DFT results

Sc4Co3Ir (space group Pmmm) / r2SCAN / density of electronic states at εF 0.25 per eV per atom
Zn-Al compound Zn₁₃Al₁₆ (space group I-43m, No. 217) / r2SCAN / density of electronic states at εF 0.29 per eV per atom
Nb₂Se₃ (niobium selenide) (space group P3m1, No. 156) / r²SCAN+rVV10 / density of electronic states at εF 0.46 per eV per atom
Sr2Ga7Si (space group P-4m2) / r2SCAN / density of electronic states at εF 0.20 per eV per atom
Ni₂PtGe (nickel platinum germanide) (space group P4/mmm, No. 123) / r2SCAN / density of electronic states at εF 0.36 per eV per atom
Zr-Rh-Pd compound Zr₃Rh₂Pd (space group P4/mmm, No. 123) / r2SCAN / density of electronic states at εF 0.91 per eV per atom
Ti-Ga-Al compound Ti₅Ga₃Al (space group P6₃/mcm, No. 193) / r2SCAN / density of electronic states at εF 0.62 per eV per atom
Zr-Ni-Al compound ZrNi₄Al₂ (space group P2₁/m, No. 11) / r2SCAN / density of electronic states at εF 0.51 per eV per atom
Y2Co3Ge (space group P63/mmc) / r2SCAN / density of electronic states at εF 0.47 per eV per atom
Y-Ni-Ru-Zn compound Y₂NiRuZn (space group Imm2, No. 44) / r2SCAN / density of electronic states at εF 0.65 per eV per atom
La-Fe-Al compound LaFe₅Al₇ (space group Imm2, No. 44) / r2SCAN / density of electronic states at εF 0.51 per eV per atom
ordered Mg₀.₆₂₅Zn₀.₃₇₅ (space group Cmmm, No. 65) / r2SCAN / density of electronic states at εF 0.32 per eV per atom
Ca₂AlTiO₆ (calcium aluminum titanium oxide) (space group P2₁/c, No. 14) / r2SCAN / density of electronic states at εF 0.40 per eV per atom
Rh5AgIn4 (space group P4/mmm) / r2SCAN / density of electronic states at εF 0.32 per eV per atom
Pt₆Ba₂GeSb (space group R-3m, No. 166) / r2SCAN / density of electronic states at εF 0.39 per eV per atom
Mn-Ni-Pt compound MnNi₄Pt₄ (space group I4/mmm, No. 139) / r2SCAN / density of electronic states at εF 0.73 per eV per atom